Calculated properties

According to r2SCAN+SOC, Pd replacing Ag (next to 5 Ag, 4 Au and 3 In) in Ag3 Au2 In2 in #12 (1 in 12) has a density of states within about 0.4 eV of the Fermi level of 0.263 states/eV per atom.

According to r²SCAN, Lu2SeS in P4/mmm has a density of states within about 0.4 eV of the Fermi level of 0.403 states/eV per atom, a shear modulus (Hill average) of 40.36 GPa, a Young's modulus (Hill average) of 106.8 GPa, an energy of mixing from LuS and LuSe in the Fm-3m structure of 28.25 meV/atom and a Poisson's ratio (Hill average) of 0.324.

At the r²SCAN level, Ag6 Cu2 Pd1 in #71 shows a density of states within about 0.4 eV of the Fermi level of 0.257 states/eV per atom and an energy of mixing from PdCu8 and PdAg8 in the I4/mmm structure of 70.87 meV/atom.

According to r²SCAN, S replacing P (7-fold site) in P7 Ru12 Sc2 in #174 (1 in 14) has a density of states within about 0.4 eV of the Fermi level of 0.441 states/eV per atom.

At the GGA-PBEsol level, Ge replacing C (next to 4 Ta and 2 W) in C6 Ta2 Ti1 W3 in #99 (1 in 24) shows a density of states within about 0.4 eV of the Fermi level of 0.379 states/eV per atom.

At the MS1 level, Sc2C (discandium carbide) in #164 shows a density of states within about 0.4 eV of the Fermi level of 0.720 states/eV per atom.

According to r2SCAN+rVV10, Ba2 Nb3 O12 Ta5 in #69 has a density of states within about 0.4 eV of the Fermi level of 0.195 states/eV per atom.

At the BEEF-vdW level, a neutral Fe-on-Pd antisite (site 1 of 4) in Mg2FePd9 in P4/mmm (48-atom cell) shows a density of states within about 0.4 eV of the Fermi level of 0.833 states/eV per atom, a spin polarisation near the Fermi level of -19.58 %, a net spin moment of the cell of 19.4 μB and a largest spin moment on one atom of 3.139 μB.

According to r²SCAN, neutral Zr on the Co site in Co2 In3 Zr3 in #157 (24-atom cell) has a density of states within about 0.4 eV of the Fermi level of 0.662 states/eV per atom.

At the HSE level, Cu replacing Pd (site 3 of 4) in keithconnite (Pd20Te7) (1 in 20) shows a density of states within about 0.4 eV of the Fermi level of 0.326 states/eV per atom.

According to HSE, Ce replacing La in In1 La2 Rh2 in #127 (1 in 12) has a density of states within about 0.4 eV of the Fermi level of 0.485 states/eV per atom.

At the HSE level, Cr1 Mo2 W1 in #99 shows a density of states within about 0.4 eV of the Fermi level of 0.386 states/eV per atom.